Crystal, Symmetry, System, Theory, Remark, Result
low quartz (SiO2), -, "substitutional nitrogen on the oxygen site neighboring substitutional magnesium on the silicon site, charge 0, spin 1/2, about C1 symmetry, nucleus: O with 2 Si at 1.60 to 1.62 Å, 2.76 Å from the atom with the most spin", HSE06, -, ¹⁷O A_iso -9.29 MHz; anisotropic part b of the ¹⁷O hyperfine interaction (A∥ = a_iso + 2b) -2.35 MHz; nuclear quadrupole coupling constant of ¹⁷O -5.65 MHz; quadrupolar asymmetry parameter ηQ 0.09; Voronoi spin population of the atom 0.013 electrons; s-projected spin magnetization within the atom's PAW sphere 0.001 electrons
HfO2, Pca21, "oxygen vacancy, charge -1, spin 1/2, on the O site with 4 Hf at a mean 2.18 Å, about C1 symmetry, nucleus: O with 3 Hf at 2.02 to 2.17 Å, 5.5 Å from the atom with the most spin", r2SCAN on HSE06 geometries, the electron may be partly the host's own; in a test radical the isotropic part was over 25% off the all-electron value, ¹⁷O A_iso -7.83 MHz; anisotropic part b of the ¹⁷O hyperfine interaction (A∥ = a_iso + 2b) -0.92 MHz
α-Al2O3, -, "aluminum vacancy neighboring substitutional fluorine on the oxygen site, charge 0, spin 1, about C1 symmetry, nucleus: O with 4 Al at 1.86 to 2.07 Å, 2.29 Å from the atom with the most spin", PBEsol on HSE06 geometries, -, ¹⁷O A_iso -11.8 MHz; anisotropic part b of the ¹⁷O hyperfine interaction (A∥ = a_iso + 2b) -12.4 MHz; nuclear quadrupole coupling constant of ¹⁷O 3.25 MHz; Voronoi spin population of the atom 0.152 electrons